Calculated properties

compound & case & functional & remark & result \\
\hline
Si(110):H (one H per top Si atom) after 9.6 nm⁻² of the H is displaced by Br & 1.25 nm² supercell & r²SCAN+rVV10 & a rebuilt layer, which a real surface needn't reach; from a provisional projection & initial mean ICOHP of intact Si–Si backbonds, surface Si later bonded to 1 added Br -5.56 eV; avg. ICOHP (Si–Si back bonds, intact), after modification, surface Si bound to 1 added Br -5.48 eV \\
fully dehydroxylated, siloxane-bridged α-quartz SiO2(0001) following uptake of 7.0 HCl/nm² on the clean surface & 1.44 nm² supercell & r²SCAN+rVV10 & a rebuilt layer, which a real surface needn't reach; from a provisional projection & mean ICOHP of the intact O–Si back bonds before modification, for surface O bonded to 1 H of the added atoms -9.01 eV; mean ICOHP per intact O–Si back bond in the modified surface, surface O carrying 1 added H -9.19 eV \\